Simulation summary

formula  space group  system  functional  remark  result
Y2Mn2Ga2B  C2/m  -1% biaxial strain in the (100) plane  DFT (r2SCAN)  -  cell volume per atom 16 A^3/atom
In₉AgNi₅  P31m  -  MACE-MPA-0 (machine-learned potential)  without LO-TO splitting  highest optical phonon frequency at Γ 213 cm-1
BiSn₂Ag₆Pd₃  P3m1  -  r2SCAN+rVV10  -  E_f -0.1 eV atom⁻¹
LaSiO  C2/m  -  HISS  -  computed band gap E_g 1.1 eV